Computed values

Q: What does r2SCAN meta-GGA give for MgCd2ZnO4 (space group R3m)?
A: The formation energy is -1.68 eV/atom.